Calculated properties

According to PBEsol, CsTlVF2Br4 (space group I-4m2) has a magnetic moment of 0.11 μB per atom.
According to PBEsol+SOC, TaTiCoIn (space group P4mm) (with the lattice vectors of HfTiCoIn) has a magnetic moment of 0.25 μB per atom.
At the HSE06 level, MnPtPdCu (space group F-43m) (remark: not the ground state) shows a magnetic moment of 1.19 μB per atom.
According to LDA (VWN), VPtSe2Te2 (space group P-3m1) (with the lattice vectors of TaPtSe2Te2) has a magnetic moment of 0.15 μB per atom.
At the r2SCAN level, InCrFCl2 (space group P4/mmm) (uud spin arrangement) shows a magnetic moment of 0.27 μB per atom.
According to r2SCAN, CaCoSb2 (space group P4/nmm) (under 2 GPa pressure) has a magnetic moment of 0.22 μB per atom.
According to r2SCAN, MnFeCo4Ga2 (space group R3m) has a magnetic moment of 1.24 μB per atom.
At the TM level, Mn3Pt (space group Pm-3n) (spins parallel) shows a magnetic moment of 1.08 μB per atom.
At the r2SCAN level, Mo3Co3Ru (space group R3m) (under 8 GPa pressure) shows a magnetic moment of 0.77 μB per atom.
At the AM05 level, Mn4FeRu3Ni4Ga4 (space group P-43m) shows a magnetic moment of 1.01 μB per atom.
At the WC level, Mn2N (space group P-31m) (spins up-up-down) shows a magnetic moment of 0.45 μB per atom.
At the PBEsol level, Ru3Co4Ga (space group P4/mmm) (on the lattice of Fe3Co4Ga) shows a magnetic moment of 0.86 μB per atom.
According to LDA, UIrSi (space group Pnma) has a magnetic moment of 0.32 μB per atom.
At the r²SCAN+D3(BJ)-ATM level, Nb2MoVS8 (space group Pmm2) shows a magnetic moment of 0.19 μB per atom.
According to HSE06, GdOH (space group R-3m) (+3% biaxial strain parallel to (0001)) has a magnetic moment of 2.33 μB per atom.
According to PBEsol, MoMnFeZn (space group F-43m) has a magnetic moment of 0.22 μB per atom.
According to HSE12s, YCoC (space group P4_2/mmc) has a magnetic moment of 0.70 μB per atom.
According to LDA, U2CoPtSn (space group Pmc2_1) has a magnetic moment of 0.46 μB per atom.
At the PBEsol level, Co2Pt3 (space group C2/m) (with the lattice vectors of Co2Ni3) shows a magnetic moment of 0.56 μB per atom.
According to HSE06, Fe10CoPd (space group C2/m) (uniaxially strained by +2% along [010], zero transverse strain) has a magnetic moment of 2.61 μB per atom.
According to r2SCAN, KMoBr6 (space group R-3m) (with the lattice vectors of RbMoBr6) has a magnetic moment of 0.12 μB per atom.
At the HSE06 level, Cs2CrClBr5 (space group I4mm) (-2.4% biaxial strain parallel to (001)) shows a magnetic moment of 0.22 μB per atom.
At the OFR2 level, TaNi7 (space group Fm-3m) shows a magnetic moment of 0.23 μB per atom.
According to WC, Mn2NiGa3 (space group P4/mmm) has a magnetic moment of 0.73 μB per atom.
According to vdW-DF-cx, MnCo4Ge6 (space group I-42m) has a magnetic moment of 0.42 μB per atom.
According to HSEsol, Mn2S3 (space group R-3c) has a magnetic moment of 0.00 μB per atom.
At the PBEsol level, Sc2Fe7 (space group C2/m) shows a magnetic moment of 1.47 μB per atom.
According to r2SCAN, KCoBr3 (space group P6_3/mmc) (ferromagnetically ordered) has a magnetic moment of 0.60 μB per atom.
At the HSE06 level, CsNpAgS3 (space group Cmcm) (+3.6% biaxial strain parallel to (001)) shows a magnetic moment of 0.50 μB per atom.
According to PBEsol, K2LiMnH6 (space group P-3m1) has a magnetic moment of 0.20 μB per atom.
According to BEEF-vdW, Mn3Sn (space group Fm-3m) (remark: not the ground state) has a magnetic moment of 1.81 μB per atom.
According to PBEsol+SOC, WNiCoCu (space group F-43m) (remark: doubtful) has a magnetic moment of 0.14 μB per atom.